Calculated properties

r2SCAN+rVV10//rev-vdW-DF2 run on the reaction RuF4* → RuF3* + F* on Ru(0001) (remark: this method puts whole depositions too far uphill) finished: reaction energy (each species adsorbed separately) = -0.37 eV
optB88-vdW//r2SCAN+rVV10 run on Mo(110) (clean surface), reaction MoO2Cl2 → MoO2Cl* + Cl* at a full inhibitor layer of pivalic acid (bound by tBuCOOH → C5H9O* + O* + ½ H2; 2.6 per nm²), less one molecule per cell,, 1.54 nm² cell (remark: not checked against measurements) finished: reaction energy (from the separated reactants to the adsorbed products) = -4.46 eV